- Ta5VN10 (No. 38): MACE-MPA-0 (machine-learned potential) (remark: doubtful: the cell and its end members may not have kept one structure) ΔH_mix relative to Ta3N5 (Cmcm) and V3N5 (Cmcm) 9.989 meV per atom